First-principles data

* orthorhombic Ir2 Mn1 (No. 65): DFT (r2SCAN) mass density 17.57 g cm⁻³, energy above the convex hull of competing phases 23 meV/atom, cohesive energy per atom 6.13 eV/atom, DOS at the Fermi level 0.58 per eV per atom
* monoclinic Cd1 Cu4 Ge2 S7 (No. 9): DFT (r2SCAN) mass density 4.56 g cm⁻³, energy above the convex hull of competing phases 16 meV/atom, cohesive energy per atom 3.68 eV/atom
* orthorhombic Ga2 O4 V1 (No. 74): r²SCANh E_form -2.2 eV/atom
* cubic In1 Mg1 Pt1 (No. 216): r²SCAN+rVV10 E_form -0.6 eV/atom
* orthorhombic inverse perovskite Ca3GeO (No. 62), gap: HSE06, wavelength: 589, thickness: 500: r²SCAN+rVV10 with independent particles and HSE06's gap, where absorption reaches 1 per μm E(α = 1 μm⁻¹) 0.66 eV
* Sc3IrO6 (R-3): DFT (r2SCAN) E_form -3.0 eV/atom
* rhombohedral Al2 Ba2 Mg15 (No. 166), neutral magnesium monovacancy, Mg-rich: r²SCAN+rVV10 energy of formation 0.9 eV
* ilmenite-type MgSnO3 (R-3), neutral O vacancy: DFT (r2SCAN) vacancy-induced change in total magnetic moment 0.00 Bohr magnetons
* tetragonal Hg3 I4 Te1 (No. 119): r²SCAN+rVV10 mass density 6.52 g cm⁻³, energy above the convex hull of competing phases 34 meV/atom, cohesive energy per atom 1.60 eV/atom [measured: Hg3 I4 Te1 (cubic, F-43m): density 7.03 g/cm³ (experimental; cell contents Hg2.48Te0.8I3.20)]
* orthorhombic Ir2 Mo1(010) surface (No. 62): DFT (r2SCAN) (remark: on (010), with the saddle 0.33 eV below the gas) kinetic barrier to dissociative adsorption of H2O gas with the r2SCAN meta-GGA 0.00 eV
* orthorhombic Nb4 Si5 V2 (No. 72): DFT (r2SCAN) compression modulus 204 GPa
* orthorhombic Mg2 Pt1 Sm1(001) surface (No. 63): DFT (r2SCAN) γ_surf 1.0 J/m2